Calculated properties

trigonal Fe₂Co₃Si (#164) by DFT-PBEsol -> magnetization M 1.58 Bohr magnetons per atom
tetragonal TaMnIr₂ (#119) by PBEsol+SOC (remark: not the ground state) -> magnetization M 0.63 Bohr magnetons per atom
FeCoSi2 (P4/mmm) by r²SCAN+SOC -> magnetization M 0.29 Bohr magnetons per atom
tetragonal HfRuVSi₂ (#119) by DFT-PBEsol -> magnetization M 0.13 Bohr magnetons per atom
rhombohedral CoCu₃ (#166) by OFR2 -> magnetization M 0.41 Bohr magnetons per atom
tetragonal Pd₂Ni (#139), +3% axial strain along [001] at fixed cross-section by OFR2 -> magnetization M 0.50 Bohr magnetons per atom
Mg2V2IBr7 (Cm) by r²SCAN+D3(BJ) (remark: not the ground state) -> magnetization M 0.50 Bohr magnetons per atom
orthorhombic MnPt (#51) by r²SCAN+rVV10 -> magnetization M 0.00 Bohr magnetons per atom
tetragonal Co₂Pt₈ZnCd (#139), at 15 gigapascals by DFT-PBEsol -> magnetization M 0.43 Bohr magnetons per atom
tetragonal FeRh₂Pb (#139) by DFT-r2SCAN -> magnetization M 1.03 Bohr magnetons per atom
orthorhombic BaCo₂Sb₂ (#69) by DFT (LDA) -> magnetization M 0.26 Bohr magnetons per atom
MnZnSe2 (P-4m2) by r²SCAN+SOC -> magnetization M 0.00 Bohr magnetons per atom